With TASK, we obtain for an O vacancy near the interface of nitrided SiO2 on 4H-SiC(11-20) (interface 1, depth 3.4 Å into a-SiO<sub>2</sub>, 2 silicon neighbors) (remark: one site in one model; the same calculation in HSE06 missed its lab check) an effective U for charge state +1 of -0.85 eV.